compound  system  functional  remark  result
amorphous InGaZnO4 of low density (4.75 g/cm³)  O atom (bonded to 2 In and 1 Ga at 1.81 to 2.22 Å), defect-free, quenched sample 8  DFT-r2SCAN  such values missed their lab check; a learned potential made the glass; the sign means little, as η is near 1  electric quadrupole coupling constant C_Q of the O-17 nucleus -5.33 MHz; asymmetry parameter of the nuclear quadrupole interaction 0.94
amorphous In-Zn mixed oxide with a molar In-to-Zn ratio of 1:5  O atom (bonded to 4 Zn at 1.87 to 2.11 Å), defect-free, quenched sample 1  DFT-r2SCAN  such values missed their lab check; a learned potential made the glass  electric quadrupole coupling constant C_Q of the O-17 nucleus -2.50 MHz; asymmetry parameter of the nuclear quadrupole interaction 0.54
a-InGaZnO (In:Ga:Zn = 1:3:6)  O atom (bonded to 1 In, 1 Ga and 2 Zn at 1.84 to 2.34 Å), defect-free, quenched sample 1  HSE06 on r²SCAN geometries  such values missed their lab check; a learned potential made the glass  electric quadrupole coupling constant C_Q of the O-17 nucleus -3.51 MHz
a-InGaZnO (In:Ga:Zn = 1:1:4)  O atom (bonded to 3 In and 1 Zn at 2.15 to 2.32 Å), defect-free, quenched sample 4  LAK on r²SCAN geometries  such values missed their lab check; a learned potential made the glass  electric quadrupole coupling constant C_Q of the O-17 nucleus 2.29 MHz
a-InGaZnO (In:Ga:Zn = 2:1:2)  O atom (bonded to 2 In and 2 Ga; 2.88 Å from the defect) at an O vacancy holding one H (charge +1; as H on metal; the missing O was bonded to 1 In, 1 Ga and 2 Zn; nearest metals Zn at 2.0 Å, Zn at 2.0 Å, Ga at 2.2 Å, In at 2.9 Å and Zn at 3.1 Å)  DFT-r2SCAN  such values missed their lab check; a learned potential made the glass; includes a lasting rearrangement of the glass  electric quadrupole coupling constant C_Q of the O-17 nucleus -2.74 MHz; asymmetry parameter of the nuclear quadrupole interaction 0.30
a-InGaZnO (In:Ga:Zn = 5:1:6)  O atom (bonded to 2 In and 2 Zn at 1.90 to 2.25 Å), defect-free, quenched sample 4  DFT-r2SCAN  such values missed their lab check; a learned potential made the glass  electric quadrupole coupling constant C_Q of the O-17 nucleus -2.60 MHz; asymmetry parameter of the nuclear quadrupole interaction 0.66
a-InGaZnO (In:Ga:Zn = 1:3:2)  O atom (bonded to 1 In and 2 Ga at 1.81 to 2.18 Å), defect-free, quenched sample 4  r²SCAN with semicore states  such values missed their lab check; a learned potential made the glass  electric quadrupole coupling constant C_Q of the O-17 nucleus 5.39 MHz
a-InGaZnO (In:Ga:Zn = 2:1:1)  O atom (bonded to 2 In, 1 Ga and 1 Zn; 3.71 Å from the defect) at interstitial H (charge +1; as a hydroxyl; nearest metals Ga at 2.5 Å, In at 2.7 Å, In at 3.0 Å, In at 3.3 Å and Zn at 3.5 Å)  DFT-r2SCAN  such values missed their lab check; a learned potential made the glass  electric quadrupole coupling constant C_Q of the O-17 nucleus -1.70 MHz; asymmetry parameter of the nuclear quadrupole interaction 0.51
amorphous In-Ga-Zn oxide (In:Ga:Zn = 1:1:2)  O atom (bonded to 2 In and 2 Zn; 3.54 Å from the defect) at interstitial H (charge +1; as a hydroxyl; nearest metals Ga at 2.4 Å, Zn at 2.5 Å, Zn at 2.6 Å, Zn at 2.8 Å and Ga at 2.9 Å)  DFT-r2SCAN  such values missed their lab check; a learned potential made the glass  electric quadrupole coupling constant C_Q of the O-17 nucleus 4.10 MHz; asymmetry parameter of the nuclear quadrupole interaction 0.58
amorphous In-Ga mixed oxide with a molar In-to-Ga ratio of 1:2  O atom (bonded to 2 In and 1 Ga; 3.15 Å from the defect) at an O vacancy (charge 0; the missing O was bonded to 2 In and 2 Ga; nearest metals Ga at 1.5 Å, In at 1.9 Å, In at 2.3 Å, Ga at 2.5 Å and Ga at 3.4 Å)  DFT-r2SCAN  such values missed their lab check; a learned potential made the glass  electric quadrupole coupling constant C_Q of the O-17 nucleus 4.20 MHz; asymmetry parameter of the nuclear quadrupole interaction 0.55
amorphous In-Ga oxide (In:Ga = 1:1)  O atom (bonded to 3 In and 1 Ga at 1.91 to 2.35 Å), defect-free, quenched sample 2  LAK on r²SCAN geometries  such values missed their lab check; a learned potential made the glass  electric quadrupole coupling constant C_Q of the O-17 nucleus -3.27 MHz
amorphous In-Zn mixed oxide with a molar In-to-Zn ratio of 1:3  O atom (bonded to 1 In and 3 Zn at 1.96 to 2.14 Å), defect-free, quenched sample 2  HSE06 on r²SCAN geometries  such values missed their lab check; a learned potential made the glass  electric quadrupole coupling constant C_Q of the O-17 nucleus -1.38 MHz